Calculated properties

GFN1-xTB (tight binding) predicts that ordered AlP0.5As0.5 in P3m1, #156 has a volume of 21 Å3/atom.